{"compound": "TiSi2 (titanium disilicide)", "space_group": "Fddd", "system": "diffusion of interstitial Mg, a is the shortest and c the longest lattice vector", "method": "RPBE on r2SCAN geometries", "remark": "not checked against measurements", "diffusion barrier along [101] [eV]": 0.59, "energy of the true interstitial relative to the lowest-energy configuration, in which it occupies a host site [eV]": 0.52}